Calculations on orthorhombic KSrBr3 in #63 with DFT-PBEsol yield a bulk modulus of 17 GPa.

Calculations on the (11-20) trigonal RbSnInCl6 surface in #149 (3.5 Å film) with HISS yield an electron affinity of 3.55 eV.

With DFT-r2SCAN, we obtain for F substituting for O (2-fold site) in TiO2 in I4/m (1 in 24) a lattice constant a of 8.670 Å, a lattice constant c of 3.795 Å, a mean distance from the doped site to its 2 nearest neighbours of 1.966 Å and a change in volume per atom of 0.220 %.

With PBEsol+DMFT, we obtain for orthorhombic CaCr2B6 in #71 a largest lasting moment of a d shell in the paramagnet of 0.238 μB, a largest instantaneous moment of a d shell of 1.884 μB and a mass enhancement of the quasiparticles of 1.204.

With DFT-PBEsol, we obtain for a freestanding sheet of InSbSSe2 (remark: doubtful) an electron affinity of 4.58 eV.

With MS0, we obtain for the (010) orthorhombic In2CrTeO8 surface in #65 (10.3 Å film) a largest spin moment on one atom of 2.074 μB.

With DFT-PBEsol, we obtain for the neutral point defect Nb_{Ni} in tetragonal Nb2PtNi in #139 (36-atom cell) a density of states within about 0.4 eV of the Fermi level of 0.778 states/eV per atom.

Calculations on orthorhombic Si2CN4 in #41 with DFT-HSE06 yield a theoretical widest gap near the Fermi level of 5.786 eV and a theoretical gap between filled and empty levels of 5.786 eV.

Calculations on a thin (010)-oriented layer of Ag3O4 (about 9 Å thick) with DFT-PBEsol yield a theoretical band gap of 0.00 eV.

Calculations on orthorhombic YRhGe in #62 with DFT (LDA) yield a density of states within about 0.4 eV of the Fermi level of 0.546 states/eV per atom.

With GAM, we obtain for the (10-10) trigonal Ag5Cu4 surface in #164 (9.6 Å film) (remark: doubtful: it includes the strain energy of another functional's geometry) a surface energy of 0.75 J/m².

With PET-OMat-S (machine-learned potential), we obtain for tetragonal ordered Ir3Sn0.75Ge0.25 in #111 a bulk modulus of 251 GPa.